First-principles data

Compound, Symmetry, Method, Result
ScSn2, I4_1/amd, r2SCAN, interband ε2 (0.5 eV) 107; interband ε2 (0.75 eV) 62; interband ε2 (1 eV) 41; interband ε2 (1.25 eV) 34; interband ε2 (1.5 eV) 31; interband ε2 (2 eV) 23
Nb6Mn5Fe, Immm, r2SCAN, elastic constant (C44) 73.4 GPa; elastic constant (C55) 135 GPa; elastic constant (C66) 72.5 GPa